amorphous ternary oxide containing gallium and zinc in a mole ratio of 5 to 1, O atom (neighbours Ga at 1.75 Å (which has 4 O), Ga at 1.78 Å (4 O)), defect-free, melt-quenched sample 5, broadened by 1 eV, energy scale aligned to the experimental peak of ZnO by r2SCAN with half a core hole (remark: such values missed their lab check; a learned potential made the glass) -> leading-edge position of the O K-edge XAS at σ_abs = 0.25 Mb 531.73 eV, centroid energy of the O K-edge absorption spectrum between 528 and 548 eV 538.94 eV, O K-edge NEXAFS peak position (1st of 5) 534.6 eV, O K-edge absorption peak energy (2nd of 5 peaks) 536.7 eV, O K-edge photoabsorption peak location (no. 3 of 5) 540.3 eV, O K-edge XAS peak position (4th of 5 peaks) 544.3 eV
heavily As-doped Si₃Ge (P-4m2) with 1.04% substitution on the Si sublattice (3.8×10²⁰ cm⁻³), chemically ordered alloy, supercell of neutral dopants, mm2 dopant site with 2 Si and 2 Ge nearest neighbors, lattice constants from undoped r2SCAN, SOC not included by TASK on r2SCAN geometries (remark: not checked against measurements; another form is close in energy, and other methods may prefer it) -> Ec(0.33 of Γ→Z) − E_CBM in the undoped host 0.254 eV, doping-induced change in the energy of the conduction valley at 0.33 of the way along Γ→Z relative to the CBM -0.004 eV
CoSi2 (Fm-3m), Rh migration by the vacancy mechanism, starting from Rh on Si's site and a vacancy of Si, whose lowest pair has Rh moved to Co's site by DFT (r2SCAN) -> Bader charge of Rh in the lowest-energy configuration -1.08 e, magnetic moment of the rhodium atom in the minimum-energy configuration 0 Bohr magnetons, defect-induced volume change upon relaxation, lowest-energy state -6.8 Å3, d_min(Rh-Si) in the lowest-energy configuration 2.39 angstrom, d_min(Rh-Co) in the lowest-energy configuration 2.60 angstrom
amorphous 2:1:3 indium-gallium-zinc oxide, Zn atom (bonded to 5 O; to 4 O without the defect; 2.49 Å from the defect) at interstitial H (charge -1; as a hydroxyl; nearest metals Zn at 2.5 Å, Zn at 2.5 Å, In at 2.7 Å, Ga at 2.7 Å and Zn at 3.2 Å) by DFT (r2SCAN) (remark: such values missed their lab check; a learned potential made the glass; it may ionize in a larger cell; metals trap two of the electrons, and in HSE06 such forms are almost never as stable as charge +1; the sign means little, as η is near 1) -> ⁶⁷Zn quadrupolar coupling constant C_Q 15.0 MHz, quadrupole asymmetry parameter η 0.91